DFT results

With r²SCAN, we obtain for Ga$_4$Ag$_3$InS$_8$ (space group No. 83) a reflectance at 589 nm of 25.50 %, a refractive index at 589 nm of 3.020, an extinction coefficient at 589 nm of 0.231, a refractive index at 193 nm of 2.092 and an extinction coefficient at 193 nm of 1.721.